DFT results

When interstitial O at the coincidence interface of tetragonal MoSi2(110) with TiN(001) (areal solute density 1/1.06 nm⁻², commensurate 6:12 surface cells, θ = 1.7°, ε(TiN) = 2.7%, -3.8%) is calculated with DFT-r2SCAN (remark: not checked against measurements; an idealized interface, with no sites tried inside the TiN), the segregation energy from an interstitial site in bulk MoSi2 (negative if bound) (most stable site) is -3.59 eV.

When interstitial H at the coincidence interface of tetragonal MoSi2(110) with β-Si3N4(0001) (preferred interstitial site, one solute in every 0.53 nm², 3:1 surface cells coincident, 29.9° twist, Si3N4 lattice strained by 3.1% and 2.8%) is calculated with DFT-r2SCAN (remark: not checked against measurements; an idealized interface, with no sites tried inside the Si3N4), the segregation energy from an interstitial site in bulk MoSi2 (negative if bound) is -1.61 eV.

When interstitial H at the coincidence interface of tetragonal MoSi2(110) with two sheets of graphene (most stable interstitial site, one solute atom per 0.71 nm², matched at 4:13 surface cells, rotated by 13.9°, graphene strained by 2.1% and 1.8%) is calculated with r2SCAN+rVV10 (remark: not checked against measurements; an idealized interface, with no sites tried inside the graphene), the segregation energy from an interstitial site in bulk MoSi2 (negative if bound) is -1.28 eV.

When interstitial C at the coincidence interface of tetragonal MoSi2(110) with bcc Ta(110) (one solute atom per 1.06 nm², matched at 3:7 surface cells, rotated by 24.7°, Ta strained by 1.4% and -3.1%) is calculated with DFT-PBEsol (remark: not checked against measurements; an idealized interface, with no sites tried inside the Ta), the segregation energy from an interstitial site in bulk MoSi2 (negative if bound) (most stable site) is -4.73 eV.